Computed values

We ran r2SCAN+rVV10 on CsRb$_2$VSe$_3$S (Pnma) and found that its formation energy per atom is -1.34 eV/atom.
When Ca$_4$GeSe$_5$ (P2$_1$/m) is calculated with r2SCAN, the formation energy per atom is -1.88 eV/atom.
We ran r2SCAN+rVV10 on SrLa$_2$O$_4$ (strontium lanthanum oxide) (P3m1) and found that its formation energy per atom is -3.49 eV/atom.
When Ni$_3$Ge$_3$V$_2$O$_{12}$ (I2$_1$2$_1$2$_1$) is calculated with r2SCAN+U, the formation energy per atom is -1.87 eV/atom.
When Ta$_2$AlB$_6$ (tantalum aluminum boride) (P6/mmm) is calculated with PBEsol, the formation energy per atom is -0.50 eV/atom.
When Zr16Cd5Ga5N8 (P-6m2) is calculated with r2SCAN, the formation energy per atom is -1.13 eV/atom.
We ran r2SCAN on LiZn$_8$Zr$_9$N$_{18}$ (lithium zinc zirconium nitride) (P3m1) and found that its formation energy per atom is -1.11 eV/atom.
When ScZrC$_2$ (scandium zirconium carbide) (R-3m) is calculated with r2SCAN, the formation energy per atom is -0.66 eV/atom.
We ran r2SCAN on Mg$_3$Co$_2$F$_{12}$ (magnesium cobalt fluoride) (P-42$_1$m) and found that its formation energy per atom is -3.03 eV/atom.
We ran r2SCAN on Mg$_3$In$_{36}$CrN$_{40}$ (magnesium indium chromium nitride) (Pm) and found that its formation energy per atom is -0.14 eV/atom.
When V$_2$CN (P6$_3$/mmc) is calculated with r2SCAN, the formation energy per atom is -0.89 eV/atom.
We ran r2SCAN+rVV10 on In4SnSe2S6 (Cm) and found that its formation energy per atom is -0.68 eV/atom.
We ran r2SCAN+rVV10 on CsAgTeSe$_2$ (C2/m) and found that its formation energy per atom is -0.56 eV/atom.
We ran r2SCAN on CmZn$_{15}$GaGe$_{15}$As$_{24}$P$_8$ (P1) and found that its formation energy per atom is -0.25 eV/atom.
We ran r2SCAN on Sr$_6$GeSiN$_6$ (R-3) (NSP calculation) and found that its formation energy per atom is -0.92 eV/atom.
When RaCd$_{30}$S$_{31}$ (radium cadmium sulfide) (R-3) is calculated with PBEsol, the formation energy per atom is -0.59 eV/atom.